{"compound": "amorphous Ga-Zn-O with Ga:Zn = 2:1", "system": "hydroxyl's O at interstitial H (charge +1)", "method": "LAK ΔSCF on r²SCAN geometries", "remark": "a learned potential made the glass; without the cell's charged background, about 0.2 eV higher per unit of positive charge; some sites include a lasting rearrangement of the glass", "O 1s XPS binding-energy shift from the element's mean in the defect-free film (6-site average) [eV]": 1.39, "O 1s core-level binding energy shift relative to the O average in the defect-free film (minimum over 6 sites) [eV]": 1.04, "O 1s core-level shift (CLS) from the mean O 1s BE of the defect-free film, maximum across 6 sites [eV]": 1.89}
{"compound": "amorphous In-Ga-O with In:Ga = 3:1", "system": "O atom (neighbours Ga at 1.86 Å (which has 3 O), In at 2.13 Å (5 O), In at 2.21 Å (5 O); 1.88 Å from the defect) at an O vacancy holding one H (charge -1; as H on metal; the missing O was bonded to 3 In and 1 Ga; nearest metals Ga at 1.3 Å, In at 1.7 Å, In at 2.6 Å, In at 2.6 Å and In at 3.7 Å)", "method": "LAK ΔSCF on r²SCAN geometries", "remark": "not checked against measurements; a learned potential made the glass; metals trap two of the electrons, and in HSE06 such forms are almost never as stable as charge +1; without the cell's charged background, about 0.2 eV higher per unit of positive charge", "ΔE_B(O 1s) with respect to the pristine-film O average [eV]": -0.66}
{"compound": "bare C54-TiSi2(001)", "system": "O atom (bonded to C, and to Ti of the surface) of intact adsorbed hexafluoroacetylacetone (enol), coverage 0.64 per nm²", "method": "PBEsol ΔSCF on r²SCAN+rVV10 geometries", "remark": "not checked against measurements; the thin slab distorts; the surface is metastable, as it has a lower form", "core-level O 1s binding-energy shift (relative to O bonded to C in gaseous Hhfac, after adding the adsorbate-free surface's work function) [eV]": -3.29}
{"compound": "SiO2 on Si0.5Ge0.5(001) biaxially strained to the Si lattice constant", "system": "O atom (bonded to 2 Si at 1.57 to 1.75 Å with an angle of 136°; 2.3 Å from the defect's centre; 3.1 Å into the amorphous SiO2 from the interface) at interstitial H (charge -1; 4.5 Å into the amorphous SiO2 from the interface) in a stack", "method": "HSE06 ΔSCF", "remark": "atoms' shifts narrowly missed their lab check; one small model of the interface; the alloy is an ordered stand-in", "O 1s BE shift (reference: mean peak position inside the amorphous SiO2, defect absent) [eV]": -2.71}